Sb$_{2}$SiTe$_{4}$ (space group R$\bar{3}$m); r²SCAN+rVV10 shifted to the HSE06 gap; calculated excess of the optical onset over the energy gap 0.10 eV; direct absorption edge (α = 10 μm⁻¹) 0.92 eV; optical absorption coefficient for vertical transitions at a wavelength of 589 nm 100 per μm; photovoltaic efficiency limit of a 0.5 μm film from direct optical transitions 8.9 %
Al$_{3}$SnY$_{2}$ (space group Pmm2); r2SCAN meta-GGA; spectral width of the hyperbolic regime 0.00 eV; average interband contribution to Im(ε) in the 800–2500 nm range 16